First-principles data

With DFT-PBEsol, we obtain for Al2Rh (P-62m) a mean atomic volume of 14.2 Å³ per atom. With DFT-r2SCAN, we obtain for Mo substituting for W (next to 2 Se and 4 Te) in a sheet of W2SeTe3 (1 in 12) an energy of substitution of -0.61 eV. With PET-OMat-S (machine-learned potential), we obtain for GaPtCoMn (F-43m) a formation energy of -0.38 eV atom⁻¹. Calculations on neutral Hf on the Nb site (Hf_{Nb}) (site 2 of 5) in Nb11Hf (C2/m) (Nb-rich environment, 36 atoms per supercell) with DFT-HSE06 (remark: doubtful: it includes the strain energy of another functional's geometry) yield a formation enthalpy of -0.22 eV. Calculations on HgBa2AsSb(100) (P2_1/m) (t_film = 15.3 Å) with PET-OMat-S (machine-learned potential) yield a surface energy per unit area of 0.22 J/m^2. With DFT-PBEsol, we obtain for the (110) surface of B2 VRu (Pm-3m) (12.6 Å film) a surface energy per unit area of 2.60 J/m^2. Calculations on AuPt5Ca6(001) (Immm) (t_film = 14.7 Å) with DFT-PBEsol yield a density of states within about 0.2 eV of the Fermi energy of 0.208 states/eV per atom. With PET-OMAD-S (machine-learned potential), we obtain for In2S2Se(001) (C2/c) (t_film = 11.9 Å) a surface energy per unit area of 0.11 J/m^2. Calculations on BeSe (P4/nmm) with r2SCAN-L yield a calculated largest energy gap near the Fermi level of 3.053 eV and a calculated energy gap between occupied and unoccupied states of 3.053 eV. When BeSe (F-43m) is measured, the band gap is 4.0 eV. With DD-r2SCANH, we obtain for I-site S (S_{I}) in H6AlO4I (C2/c) (1 in every 4 substituted) a calculated energy gap between occupied and unoccupied states of 4.511 eV, a total spin moment ms of the cell of 1 Bohr magnetons and a largest on-site spin moment of 0.526 Bohr magnetons. With PBEsol+D3(BJ), we obtain for neutral H in an interstitial position (H_{i}) in LaSrNaF6 (P3) (cell size N_atoms = 27) a calculated largest energy gap near the Fermi level of 3.313 eV and a calculated energy gap between occupied and unoccupied states of 3.313 eV. With DFT-r2SCAN, we obtain for CoY3(100) (Pnma) (t_film = 10.3 Å) a density of states within about 0.2 eV of the Fermi energy of 1.018 states/eV per atom. With HSE06+D3, we obtain for a 2D slab of Al2Mg2Se5 (P-3m1) (thickness of 2 layers) a mean nearest-neighbour distance of 2.451 Å, an out-of-plane distance between the outermost atoms of 28.70 Å and an average interlayer spacing of 16.06 Å. With DFT-HSE06, we obtain for ScGeTe(100) (P4/nmm) (t_film = 5.7 Å) a calculated electronic band gap of 0.00 eV. Calculations on Mn substituting for Fe in FeAl3Si2 (I4cm) (1 in 4) with DFT-r2SCAN yield an energy of substitution of 0.15 eV. With PET-MAD-S 1.6 (machine-learned potential), we obtain for a neutral Sn monovacancy (V_{Sn}) in ordered Sn0.125Ge0.75Si0.125 (R3) (32-atom simulation cell, with respect to the elemental phases) a formation enthalpy of 1.96 eV.